Crystal & Symmetry & Case & Method & Remark & Result & observed \\
\hline
KLa2NbO6 & C2/m & - & PET-MAD-S 1.6 (machine-learned potential) & without LO-TO splitting & highest-frequency Γ mode without LO–TO splitting 760 cm-1 & - \\
BaNbO6Sb & Cm, #8 & - & DFT (r2SCAN) & without LO-TO splitting & highest-frequency Γ mode without LO–TO splitting 839 cm-1 & - \\
CdTe & Pmmn, #59 & - & DD-RSH-CAM & - & calculated minimum vertical band gap 1.835 eV & CdTe (β, F-43m): band gap = 1.44 eV (300 K) \\
BrHIRb & Pm, #6 & - & AFQMC & - & cohesive energy E_c 2.463 eV per atom & - \\
MgAgIn & F-43m & - & DFT (r2SCAN) & without LO-TO splitting & highest-frequency Γ mode without LO–TO splitting 194 cm-1 & - \\
HfS4Se2Sn2 & P-3m1, #164 & - & DFT (LDA) & - & ΔE_f -0.83 eV per atom & - \\
LiNi4Sb & C2/m, #12 & - & MACE-MPA-0 (machine-learned potential) & - & K_0 140 GPa & - \\
rutile-type O2Zr & P42/mnm, #136 & at 8 gigapascals & DFT (PBEsol) & doubtful: two programs disagree under PBEsol & average lattice thermal conductivity at room temperature 14.99 W/(m·K); κ_L,c(300 K) 18.01 W/(m·K); orientation-averaged phonon thermal conductivity at room temperature for isotopically pure material 15.14 W/(m·K) & O2Zr (phase not stated) at ambient pressure: thermal conductivity = 2.09 W/(m K) (ceramic, 293 K, 3-10% porosity), thermal conductivity = 2 W/(m K) (ceramic, stabilised) \\
ordered Mg0.5Hg0.5Se & P-4m2, #115 & biaxial ε_∥ = +3.6%, (001) plane & DFT (r2SCAN) & without LO-TO splitting & highest-frequency Γ mode without LO–TO splitting 275 cm-1 & - \\
FeGaNiTa & I-4m2, #119 & - & MS-PBEl & - & DOS near E_F (about ±0.4 eV) 0.327 states/eV per atom; spin polarization around the Fermi energy 35.48 %; maximum local spin moment 1.390 μB & - \\
Ag2InGaSe4 & I-42m & - & r²SCAN+D3(BJ)-ATM & - & volume 26.0 A^3/atom & - \\
TaB2 & R-3m & - & DFT (r2SCAN) & - & Debye temperature from elastic constants 634.8 K & TaB2 (P6/mmm): Debye temperature = 452 K (calorimetric, low temperature, acoustic modes only convention, low-temperature heat capacity) \\